CdS(0001)A (P63mc)/Bi2Te2S(0001) (R-3m)
functional: r²SCAN+rVV10
interface separation energy: 0.355 J/m2
shortest interatomic distance across the interface: 3.16 Å
interface dipole potential: 0.684 eV

SrF2(110) (Fm-3m)/BaSnO3(100) (Pm-3m), lattice match 4
functional: r²SCAN+rVV10
interface separation energy: 0.974 J/m2
shortest interatomic distance across the interface: 2.13 Å
interface dipole potential: -1.05 eV

Ga2O3(100) (C2/m)/CuRhO2(01-12) (R-3m)
functional: r²SCAN+rVV10
interface separation energy: 2.18 J/m2
shortest interatomic distance across the interface: 1.95 Å
interface dipole potential: -0.0424 eV

Lu2SiO5(10-1) (C2/c)/Y2SiO5(10-1) (C2/c), lattice match 2
functional: r²SCAN+rVV10
interface separation energy: 2.66 J/m2
shortest interatomic distance across the interface: 2.12 Å
interface dipole potential: 0.289 eV

Ba2CaWO6(112) (I4/m)/GeTe(11-20) (R3m)
functional: r²SCAN+rVV10
interface separation energy: 0.925 J/m2
shortest interatomic distance across the interface: 1.84 Å
interface dipole potential: -1.31 eV

Os(0001) on top of ZrN(001) (rock salt structure)
functional: r²SCAN+rVV10
work of interfacial separation per unit area: 3.38 J/m2
work of adhesion W_ad (at most 2γ_metal): 3.38 J/m2
equilibrium wetting angle θ_eq: 94.2 deg
equilibrium interfacial distance d_0: 2.51 Å

Ag2BaSnS4(001) (I222)/MnF2(110) (P42/mnm)
functional: r²SCAN+rVV10
interface separation energy: 0.679 J/m2
shortest interatomic distance across the interface: 2.53 Å
interface dipole potential: -0.388 eV

V3B2(201) (P4/mbm)/CaSnO3(001) (Pnma)
functional: r²SCAN+rVV10
remark: this method failed a lab check: work of separation
interface separation energy: 3.30 J/m2

BeO(10-10) (P63mc)/CaAl4O7(100) (C2/c)
functional: r²SCAN+rVV10
interface separation energy: 1.12 J/m2
shortest interatomic distance across the interface: 1.60 Å
interface dipole potential: 1.61 eV

Fe(110) on top of N-ended TaN(0001) (tungsten carbide structure)
functional: r²SCAN+rVV10
work of interfacial separation per unit area: 4.89 J/m2
work of adhesion W_ad (at most 2γ_metal): 4.89 J/m2
equilibrium wetting angle θ_eq: 43.8 deg
equilibrium interfacial distance d_0: 1.53 Å

AgBr(100) (Fm-3m)/AlAs(100) (F-43m)
functional: r²SCAN+rVV10
interface separation energy: 0.992 J/m2
shortest interatomic distance across the interface: 2.59 Å
interface dipole potential: -1.38 eV

Si2CN4(100) (Aea2)/CuInTe2(110) (I-42d)
functional: r²SCAN+rVV10
interface separation energy: 0.729 J/m2
shortest interatomic distance across the interface: 2.09 Å
interface dipole potential: 0.739 eV

Ru5Si3(010) (Pbam)/MgO(100) (Fm-3m)
functional: r²SCAN+rVV10
remark: this method failed a lab check: work of separation
interface separation energy: 0.949 J/m2

RhTe(10-10) (P63/mmc)/BAs(110) (F-43m)
functional: r²SCAN+rVV10
remark: this method failed a lab check: work of separation
interface separation energy: 1.12 J/m2

AgMg(110) on Ta-ended Ta2N(10−11) (ε-Fe2N structure)
functional: r²SCAN+rVV10
work of interfacial separation per unit area: 2.85 J/m2
work of adhesion W_ad (at most 2γ_metal): 2.18 J/m2
equilibrium wetting angle θ_eq: 0 deg
equilibrium interfacial distance d_0: 1.72 Å

SrCl2(110) (Fm-3m)/ZnCN2(110) (I-42d)
functional: r²SCAN+rVV10
interface separation energy: 0.630 J/m2
shortest interatomic distance across the interface: 2.33 Å
interface dipole potential: -1.43 eV

Ti(10-10) (P63/mmc)/BaCl2(101) (Pnma)
functional: r²SCAN+rVV10
remark: this method failed a lab check: work of separation
interface separation energy: 1.07 J/m2

MnPt(110) (P4/mmm)/SrV2O6(100) (Pnma)
functional: r²SCAN+rVV10
remark: this method failed a lab check: work of separation
interface separation energy: 1.03 J/m2

SnS2(0001) (P-3m1)/MgTe(10-10) (P63mc)
functional: r²SCAN+rVV10
interface separation energy: 0.157 J/m2
shortest interatomic distance across the interface: 2.79 Å
interface dipole potential: -0.449 eV

Cu(110) (Fm-3m)/GaSb(110) (F-43m)
functional: r²SCAN+rVV10
remark: this method failed a lab check: work of separation
interface separation energy: 2.11 J/m2

Fm-3m BaTe(100) on Pnma SrCaSn(100)
functional: r²SCAN+rVV10
interface separation energy: 0.750 J/m2
shortest interatomic distance across the interface: 3.14 Å
interface dipole potential: 0.345 eV

CaS(100) (Fm-3m)/CoAsS(010) (Pca21)
functional: r²SCAN+rVV10
interface separation energy: 0.800 J/m2
shortest interatomic distance across the interface: 2.80 Å
interface dipole potential: -0.871 eV

Gd2BiO2(001) (I4/mmm)/RbF(100) (Fm-3m)
functional: r²SCAN+rVV10
remark: this method failed a lab check: work of separation
interface separation energy: 0.470 J/m2

P-3m1 Pd3P2S8(0001) on P63mc InN(10-10)
functional: r²SCAN+rVV10
interface separation energy: 0.272 J/m2
shortest interatomic distance across the interface: 2.65 Å
interface dipole potential: -0.303 eV